Calculated properties

* Si(100)-(2×1):H,NH2 (one of each per dimer, NH2 at the same end of every dimer in a row), band of the rock of CH3 bonded to Si (the 3rd highest in wavenumber of 3 such; 2 modes per cell) at the reacting site after the step N-H* + SiMe3(NMe2) → N-SiMe3* + HNMe2, cell covering 1.2 square nanometres: DFT-PBEsol (remark: the product may have lower forms) intensity-weighted harmonic frequency ΣI_iω_i/ΣI_i 645 cm⁻¹
* Si0.5Ge0.5(100)-(2×1), with one Cl on each dimer atom, etch step (*Ge)(*Si)SiCl2 → the surface without it + SiCl2(g) (SiCl2 leaving; once the site has reacted with 1 Cl2), 1.22 nm² cell: HSE06-D3(BJ)//r2SCAN+rVV10 with a ωB97M-V cluster correction (remark: r2SCAN+rVV10 missed its lab check on desorption; includes the strain of a crowded layer; one random arrangement of the alloy) energy of reaction with the products at infinite separation 1.98 eV, E_des of the gaseous product 0.35 eV